Calculated properties

DFT-PBE predicts that a sheet of ordered BiSbSeS₀.₅Te₁.₅ has a highest zone-centre vibration of the computed cell of 228.3 cm⁻¹ and an energy of mixing from Bi2Sb2Se3Te3 and Bi2Sb2S3Te3 as such sheets of -0.882 meV/atom. DFT-PBE predicts that GaBNP (P3m1, No. 156) has a highest zone-centre vibration of the computed cell of 857.8 cm⁻¹.